Computed values

Task: estimate the the bands' velocities (r²SCAN, with PBEsol's spin-orbit correction) result for Zr4PbC3 (No. 166).
Answer: plasma energy in r2SCAN, with any correction for spin-orbit coupling 3.98 eV

Task: estimate the PBEsol result for the (01-15) surface plane of Ti3N2 (No. 167).
Answer: surface energy 2.8 J/m²